r²SCAN predicts that ordered Sr0.5Ca0.5TiN2 (P4mm, No. 99) (at 300 K) has a phonon frequency below which 50% of the heat is carried of 128 1/cm and a phonon frequency below which 90% of the heat is carried of 533 1/cm.
r²SCAN gives Y3CrS6 (Pnnm, No. 58) (at 600 K) a phonon frequency below which 50% of the heat is carried of 64 1/cm and a phonon frequency below which 90% of the heat is carried of 170 1/cm.
r²SCAN gives Sm3BeCrS7 (P63) (at 300 K) a phonon frequency below which 50% of the heat is carried of 38 1/cm and a phonon frequency below which 90% of the heat is carried of 151 1/cm.
r²SCAN predicts that perovskite LaZrO2N (at 300 K) has a phonon frequency below which 50% of the heat is carried of 62 1/cm and a phonon frequency below which 90% of the heat is carried of 278 1/cm.
r²SCAN predicts that Na3Ca2TaO6 (Fddd, No. 70) (at 600 K) has a phonon frequency below which 50% of the heat is carried of 57 1/cm and a phonon frequency below which 90% of the heat is carried of 215 1/cm.
r²SCAN gives MgB2C2 (Cmce) (at 600 K) a phonon frequency below which 50% of the heat is carried of 543 1/cm and a phonon frequency below which 90% of the heat is carried of 916 1/cm.
r²SCAN gives ordered Mg0.5Cd0.5S (P-4m2, No. 115) (at 300 K) a phonon frequency below which 50% of the heat is carried of 37 1/cm and a phonon frequency below which 90% of the heat is carried of 134 1/cm.
r²SCAN gives CuGaCr4Se8 (F-43m, No. 216) (at 600 K) a phonon frequency below which 50% of the heat is carried of 48 1/cm and a phonon frequency below which 90% of the heat is carried of 106 1/cm.
r²SCAN gives ordered Sr2CuW0.5Mo0.5O6 (P4/m, No. 83) (at 300 K) a phonon frequency below which 50% of the heat is carried of 61 1/cm and a phonon frequency below which 90% of the heat is carried of 313 1/cm.
r²SCAN gives Ca6Sn2NH (Fm-3m) (at 600 K) a phonon frequency below which 50% of the heat is carried of 61 1/cm and a phonon frequency below which 90% of the heat is carried of 150 1/cm.
r2SCAN+rVV10 gives MgInGaTe4 (I-4, No. 82) (at 300 K) a phonon frequency below which 50% of the heat is carried of 29 1/cm and a phonon frequency below which 90% of the heat is carried of 62 1/cm.
r²SCAN gives Li2SrSnS4 (I-42m, No. 121) (at 600 K) a phonon frequency below which 50% of the heat is carried of 57 1/cm and a phonon frequency below which 90% of the heat is carried of 162 1/cm.
r²SCAN predicts that M-fergusonite praseodymium niobate (at 300 K) has a phonon frequency below which 50% of the heat is carried of 68 1/cm and a phonon frequency below which 90% of the heat is carried of 275 1/cm.
r2SCAN+rVV10 gives RbInTe2 (I4/mcm) (at 300 K) a phonon frequency below which 50% of the heat is carried of 33 1/cm and a phonon frequency below which 90% of the heat is carried of 81 1/cm.
r²SCAN predicts that MnGa2Se4 (manganese gallium selenide) (I-42m, No. 121) (at 300 K) has a phonon frequency below which 50% of the heat is carried of 39 1/cm and a phonon frequency below which 90% of the heat is carried of 87 1/cm.
r²SCAN gives PtAlCrO6 (P42nm, No. 102) (at 300 K) a phonon frequency below which 50% of the heat is carried of 84 1/cm and a phonon frequency below which 90% of the heat is carried of 163 1/cm.